ScGaZnO4 (scandium gallium zinc oxide) [R3m], +1.5% biaxial strain in the (0001) plane, other dimensions held; DFT (r2SCAN); mean distance to the nearest neighbour: 1.981 Å; shortest distance from Zn to its first shell of neighbours: 1.973 Å; longest distance from Zn to its first shell of neighbours: 2.010 Å
BiRhCl6 (bismuth rhodium chloride) [C2]; DFT (r2SCAN); calculated smallest direct gap: 1.795 eV